DFT results

| formula | symmetry | functional | result |
|---|---|---|---|
| Pr4As3 | I-43d | r²SCAN+rVV10 | DOS at the Fermi level 0.96 per eV per atom |
| Sc6CrO12 (scandium chromium oxide) | R-3 | r2SCAN meta-GGA | elastic stiffness C15 31.4 GPa |